First-principles data

When the gas-phase ion-pair formation e⁻ + SiF(NHMe) → Si(NHMe)⁺ + F⁻ + e⁻ is calculated with PBE0-D3(BJ)//ωB97X-D3(BJ) (remark: not checked against measurements), the reaction threshold energy from thermochemistry at 0 K is 9.64 eV.
When Ti substituting for one Cu atom at a depth of 2.5 Å in Cu(110) is calculated with rev-vdW-DF2, the vertical position of Ti above the clean surface's outermost atoms is -2.39 Å, the off-centre displacement of the titanium atom is 0.08 Å, the closest titanium–copper contact distance is 2.48 Å, the net Bader charge of Ti is 1.23 e and the largest host-lattice atomic displacement u_max is 0.09 Å.